DFT results

Q: What does RPBE give for a (001)-oriented Be11 Ga2 Pd13 surface (P4/mmm)?
A: The CH₃ adsorption energy using the revised PBE functional of Hammer, Hansen and Nørskov is 0.24 eV and the RPBE adsorption energy difference ΔE_C − ΔE_CH₃ is 3.77 eV.

Task: estimate the RPBE result for a (10-12)-oriented Ga2 Ge1 Ni2 surface (P6₃/mmc).
Answer: CH₃ adsorption energy using the revised PBE functional of Hammer, Hansen and Nørskov 0.57 eV

Task: estimate the RPBE result for a (111)-oriented surface of malanite (CuPt₂S₄).
Answer: CH₃ adsorption energy using the revised PBE functional of Hammer, Hansen and Nørskov 0.56 eV

Q: What does RPBE give for a (201)-oriented Lu2 Mg1 Pd2 surface (P4/mbm)?
A: The CH₃ adsorption energy using the revised PBE functional of Hammer, Hansen and Nørskov is 0.50 eV.

Task: estimate the RPBE result for a (001)-oriented Co1 In3 surface (P4₂/mnm) (slab: large) (remark: relaxed again to a volume 9% larger than its try's).
Answer: CH₃ adsorption energy using the revised PBE functional of Hammer, Hansen and Nørskov 0.53 eV

Task: estimate the RPBE result for the (0001) surface of Ta4Pt3Te6S8 (P-3).
Answer: CH₃ adsorption energy using the revised PBE functional of Hammer, Hansen and Nørskov 0.62 eV